First-principles data

Task: estimate the rev-vdW-DF2//r2SCAN+rVV10 result for the reaction O-SbCl2* + H2O → O-SbCl(OH)* + HCl (co-reactant's ligand exchange; following O-H* + SbCl3 → O-SbCl2* + HCl; the grafted Sb is bonded to one O of the surface) on α-cristobalite SiO2(101) surface with a single-silanol density of 4.9 nm⁻² (1.63 nm² slab cell) (remark: r2SCAN+rVV10 missed its lab check on barriers; a barrierless path may exist; the products lie above the transition state; the saddle covers only part of the step).
Answer: activation barrier from the adsorbed state 0.72 eV, ETS relative to separated reactants -0.01 eV and energetic span δE, max(Ej − Ei) with state j after state i, desorption included 1.17 eV

Task: estimate the HSE06-D3(BJ)//r2SCAN+rVV10 with a CCSD(T) cluster correction result for the etch step (*Si)(*SiH)2SiBr + H2O(g) → (*Si)(*SiH)SiBr(OH) + *SiH2 (H2O breaking the Si-Si chain bond) on Si(110), with one H on each top Si atom (1.25 nm² cell) (remark: r2SCAN+rVV10 missed its lab check on barriers).
Answer: energy barrier from the adsorbed reactants to the transition state 2.86 eV, TS energy relative to isolated reactants 2.70 eV and reverse activation energy 1.99 eV

Task: estimate the RPBE//r2SCAN+rVV10 result for the etch step (*Ge)3Ge(OH) + H2O(g) → (*Ge)2Ge(OH)2 + *GeH (H2O breaking the Ge-Ge back bond) on H-terminated Ge(111) (one H per surface Ge atom) (periodic slab with a lateral area of 1.25 nm²) (remark: r2SCAN+rVV10 missed its lab check on barriers).
Answer: energy barrier from the adsorbed reactants to the transition state 2.34 eV, TS energy relative to isolated reactants 2.25 eV and reverse activation energy 1.08 eV

Task: estimate the ωB97M-V//r2SCAN+rVV10 result for the etch step *HfBr + HBr(g) → *HfBr-Br + H (on 1 O), where Br is shared with Hf (HBr splitting its H-Br bond; once the site has reacted with 1 HBr) on m-HfO2(-111), clean surface (lateral cell area of 1.31 nm²) (remark: not checked against measurements; the saddle may be that of another motion).
Answer: Ea from an intermediate 0.30 eV and transition state energy with respect to the separated reactants -0.39 eV

Q: What does rev-vdW-DF2//r2SCAN+rVV10 give for the etch step (*N)2(*NH)SiCl + HF(g) + H2O(g) → (*N)2(*NH)SiF + HCl(g) + H2O(g) (HF replacing Cl, with H2O as the proton's relay) on β-Si3N4(0001) (Cl: 6.0 nm⁻², NH: 6.0 nm⁻²) (periodic slab with a lateral area of 1.50 nm²) (remark: r2SCAN+rVV10 missed its lab check on barriers)?
A: The energy barrier from the adsorbed reactants to the transition state is 1.26 eV, the TS energy relative to isolated reactants is 0.61 eV, the Ea,rev (from adsorbed products) is 1.78 eV and the maximum energy increase from any state to any later state along the reaction path, counting desorption is 1.26 eV.